Calculated properties

## Au2BrCs4H (P2/m)
r2SCAN+rVV10 shifted to the HSE06 gap results
onset of direct absorption at 1 per μm: 2.91 eV
calculated onset above band gap: 0.04 eV
onset of direct absorption at 10 per μm: 3.89 eV
direct absorption at 589 nm: 0.00 per μm
efficiency of an ideal solar cell 0.5 μm thick by direct absorption: 5.5 %

## Cl2HgNa2O (Cmcm)
r2SCAN+rVV10 shifted to the HSE06 gap results
onset of direct absorption at 1 per μm: 4.93 eV
calculated onset above band gap: 0.37 eV
onset of direct absorption at 10 per μm: 5.70 eV
direct absorption at 589 nm: 0.00 per μm
efficiency of an ideal solar cell 0.5 μm thick by direct absorption: 0.0 %

## NiAl2S4 (P4122)
r2SCAN shifted to the HSE06 gap results
onset of direct absorption at 1 per μm: 2.90 eV
calculated onset above band gap: 0.22 eV
onset of direct absorption at 10 per μm: 3.18 eV
direct absorption at 589 nm: 0.00 per μm
efficiency of an ideal solar cell 0.5 μm thick by direct absorption: 5.5 %

## Cl4SeSm2 (C2/c)
r2SCAN+rVV10 shifted to the HSE06 gap results
remark: 4f levels left out
onset of direct absorption at 1 per μm: 4.18 eV
calculated onset above band gap: 0.07 eV
onset of direct absorption at 10 per μm: 4.28 eV
direct absorption at 589 nm: 0.00 per μm
efficiency of an ideal solar cell 0.5 μm thick by direct absorption: 0.0 %

## KPmSe2 (R-3m)
r2SCAN+rVV10 shifted to the HSE06 gap results
remark: 4f levels left out
onset of direct absorption at 1 per μm: 3.32 eV
calculated onset above band gap: 0.69 eV
onset of direct absorption at 10 per μm: 3.43 eV
direct absorption at 589 nm: 0.00 per μm
efficiency of an ideal solar cell 0.5 μm thick by direct absorption: 1.6 %

## ordered AuAlSe0.5S1.5 (C2)
r2SCAN shifted to the HSE06 gap results
onset of direct absorption at 1 per μm: 3.17 eV
calculated onset above band gap: 0.47 eV
onset of direct absorption at 10 per μm: 3.58 eV
direct absorption at 589 nm: 0.00 per μm
efficiency of an ideal solar cell 0.5 μm thick by direct absorption: 2.5 %

## huntite-type gadolinium chromium borate
r2SCAN+U shifted to the HSE06 gap results
onset of direct absorption at 1 per μm: 5.00 eV
calculated onset above band gap: 0.21 eV
onset of direct absorption at 10 per μm: 5.37 eV
direct absorption at 589 nm: 0.00 per μm
efficiency of an ideal solar cell 0.5 μm thick by direct absorption: 0.0 %

## BF4H5N2 (C2/c)
r2SCAN+rVV10 shifted to the HSE06 gap results
onset of direct absorption at 1 per μm: 8.85 eV
calculated onset above band gap: 0.56 eV
onset of direct absorption at 10 per μm: 10.24 eV
direct absorption at 589 nm: 0.00 per μm
efficiency of an ideal solar cell 0.5 μm thick by direct absorption: 0.0 %

## orthorhombic potassium rhodanide
r2SCAN shifted to the HSE06 gap results
onset of direct absorption at 1 per μm: 5.64 eV
calculated onset above band gap: 0.39 eV
onset of direct absorption at 10 per μm: 5.87 eV
direct absorption at 589 nm: 0.00 per μm
efficiency of an ideal solar cell 0.5 μm thick by direct absorption: 0.0 %

## Br4FeKLi (I-4)
r2SCAN+U+rVV10 shifted to the HSE06 gap results
onset of direct absorption at 1 per μm: 4.02 eV
calculated onset above band gap: 0.31 eV
onset of direct absorption at 10 per μm: 5.00 eV
direct absorption at 589 nm: 0.00 per μm
efficiency of an ideal solar cell 0.5 μm thick by direct absorption: 0.1 %

## PbC10N2H8Br2 (C2/m)
r2SCAN+rVV10 shifted to the HSE06 gap results
onset of direct absorption at 1 per μm: 3.20 eV
calculated onset above band gap: 0.18 eV
onset of direct absorption at 10 per μm: 4.26 eV
direct absorption at 589 nm: 0.00 per μm
efficiency of an ideal solar cell 0.5 μm thick by direct absorption: 1.6 %

## AgAsO5V (P21/c)
r2SCAN+U shifted to the HSE06 gap results
onset of direct absorption at 1 per μm: 3.00 eV
calculated onset above band gap: 0.08 eV
onset of direct absorption at 10 per μm: 3.64 eV
direct absorption at 589 nm: 0.00 per μm
efficiency of an ideal solar cell 0.5 μm thick by direct absorption: 4.6 %

## Sr2CrF6 (P42/mnm)
r2SCAN+U shifted to the HSE06 gap results
onset of direct absorption at 1 per μm: 6.09 eV
calculated onset above band gap: 2.82 eV
onset of direct absorption at 10 per μm: 8.56 eV
direct absorption at 589 nm: 0.00 per μm
efficiency of an ideal solar cell 0.5 μm thick by direct absorption: 0.4 %

## Na2SrZrF8 (I-4)
r2SCAN shifted to the HSE06 gap results
onset of direct absorption at 1 per μm: 8.60 eV
calculated onset above band gap: 0.05 eV
onset of direct absorption at 10 per μm: 9.34 eV
direct absorption at 589 nm: 0.00 per μm
efficiency of an ideal solar cell 0.5 μm thick by direct absorption: 0.0 %

## Ag3F8Ta (C222)
r2SCAN+rVV10 shifted to the HSE06 gap results
onset of direct absorption at 1 per μm: 3.52 eV
calculated onset above band gap: 0.12 eV
onset of direct absorption at 10 per μm: 5.27 eV
direct absorption at 589 nm: 0.00 per μm
efficiency of an ideal solar cell 0.5 μm thick by direct absorption: 1.2 %

## AlF6K2Rb (P21/c)
r2SCAN shifted to the HSE06 gap results
onset of direct absorption at 1 per μm: 9.17 eV
calculated onset above band gap: 0.52 eV
onset of direct absorption at 10 per μm: 9.71 eV
direct absorption at 589 nm: 0.00 per μm
efficiency of an ideal solar cell 0.5 μm thick by direct absorption: 0.0 %